DFT results

VMoP₂ (P-6m2) by r²SCAN → line resistivity at 8 nm linewidth and 300 K (square cross-section, r2SCAN) 21.0 μΩ-cm
Lu2BiAs (P63/mmc) by r²SCAN → line resistivity at 8 nm linewidth and 300 K (square cross-section, r2SCAN) 68.4 μΩ-cm
K₅H₂ (R-3m) by r²SCAN → line resistivity at 8 nm linewidth and 300 K (square cross-section, r2SCAN) 22.2 μΩ-cm
CaNiAl₂ (Cmcm) by r²SCAN → line resistivity at 8 nm linewidth and 300 K (square cross-section, r2SCAN) 22.3 μΩ-cm
Sr3Ge2C6H3 (R3m) by r²SCAN → line resistivity at 8 nm linewidth and 300 K (square cross-section, r2SCAN) 27.0 μΩ-cm
NiCuSb₂ (P-3m1) by r²SCAN → line resistivity at 8 nm linewidth and 300 K (square cross-section, r2SCAN) 20.5 μΩ-cm
Y₃MgN (Pm-3m) by r²SCAN → line resistivity at 8 nm linewidth and 300 K (square cross-section, r2SCAN) 199.4 μΩ-cm
ZrZnGe (I4/mmm) by r²SCAN → line resistivity at 8 nm linewidth and 300 K (square cross-section, r2SCAN) 43.1 μΩ-cm
Nb2BeBP (P-6m2) by r²SCAN → line resistivity at 8 nm linewidth and 300 K (square cross-section, r2SCAN) 43.7 μΩ-cm
NiPdBe₂ (Fm-3m) by r²SCAN → line resistivity at 8 nm linewidth and 300 K (square cross-section, r2SCAN) 23.7 μΩ-cm
ThSb₂ (thorium diantimonide) (P4/nmm) by r²SCAN → line resistivity at 8 nm linewidth and 300 K (square cross-section, r2SCAN) 43.2 μΩ-cm
ZrCuSiP (P4/nmm) by r²SCAN → line resistivity at 8 nm linewidth and 300 K (square cross-section, r2SCAN) 49.1 μΩ-cm
Sr₃Al₂Ge₂ (Immm) by r²SCAN → line resistivity at 8 nm linewidth and 300 K (square cross-section, r2SCAN) 56.5 μΩ-cm
LaPt₂Be₂C (I4/mmm) by r²SCAN → line resistivity at 8 nm linewidth and 300 K (square cross-section, r2SCAN) 18.7 μΩ-cm
ZrTi₃As₂ (P4/mmm) by r²SCAN → line resistivity at 8 nm linewidth and 300 K (square cross-section, r2SCAN) 34.1 μΩ-cm
Li₅BCH₂ (P-6m2) by r²SCAN → line resistivity at 8 nm linewidth and 300 K (square cross-section, r2SCAN) 24.3 μΩ-cm
LiMgPdAl (F-43m) by r²SCAN → line resistivity at 8 nm linewidth and 300 K (square cross-section, r2SCAN) 16.0 μΩ-cm
CaC6 (R-3m) by r²SCAN → line resistivity at 8 nm linewidth and 300 K (square cross-section, r2SCAN) 22.7 μΩ-cm
fluorite-type copper dialuminide by r²SCAN → line resistivity at 8 nm linewidth and 300 K (square cross-section, r2SCAN) 12.6 μΩ-cm
LiCuSb (F-43m) by r²SCAN → line resistivity at 8 nm linewidth and 300 K (square cross-section, r2SCAN) 19.5 μΩ-cm
Sc3Rh2Ir (P-3m1) by r²SCAN → line resistivity at 8 nm linewidth and 300 K (square cross-section, r2SCAN) 28.2 μΩ-cm
Ni₃InGa₂ (P6/mmm) by r²SCAN → line resistivity at 8 nm linewidth and 300 K (square cross-section, r2SCAN) 7.7 μΩ-cm
AcTiSi₃ (P6₃/mmc) by r²SCAN → line resistivity at 8 nm linewidth and 300 K (square cross-section, r2SCAN) 62.5 μΩ-cm
TaNbC (P3m1) by r²SCAN → line resistivity at 8 nm linewidth and 300 K (square cross-section, r2SCAN) 46.8 μΩ-cm
LaY2Ag3 (P-3m1) by r²SCAN → line resistivity at 8 nm linewidth and 300 K (square cross-section, r2SCAN) 44.7 μΩ-cm
Hf₂Zn (I4/mmm) by r²SCAN → line resistivity at 8 nm linewidth and 300 K (square cross-section, r2SCAN) 37.8 μΩ-cm
LaThB2N2 (Amm2) by r²SCAN → line resistivity at 8 nm linewidth and 300 K (square cross-section, r2SCAN) 17.8 μΩ-cm
V3BeN (Cmcm) by r²SCAN → line resistivity at 8 nm linewidth and 300 K (square cross-section, r2SCAN) 52.1 μΩ-cm
KBe2Sb2 (I4/mmm) by r²SCAN → line resistivity at 8 nm linewidth and 300 K (square cross-section, r2SCAN) 29.1 μΩ-cm
Nb₂CP MAX phase by r²SCAN → line resistivity at 8 nm linewidth and 300 K (square cross-section, r2SCAN) 30.9 μΩ-cm
BaInSn (P3m1) by r²SCAN → line resistivity at 8 nm linewidth and 300 K (square cross-section, r2SCAN) 125.5 μΩ-cm
LaPt₂B (P6₂22) by r²SCAN → line resistivity at 8 nm linewidth and 300 K (square cross-section, r2SCAN) 57.4 μΩ-cm